Calculations on Ni₃Cd₃Te₄ in Pm, monoclinic with DFT (LDA) yield a calculated band gap Eg of 0.00 eV.